Crystal; Symmetry; Case; Theory; Cell parameter a [Å]; Lattice constant b [Å]; Length of lattice vector c [Å]; Mass density [g/cc]; Mean nearest-neighbour (NN) spacing [Å]; Minimum first-shell distance around Si [Å]
Sc5SiSe4S; C2/m; -2% biaxial strain in the (001) plane; r2SCAN meta-GGA; 11.85; 5.340; 7.676; 4.319; 2.624; 2.631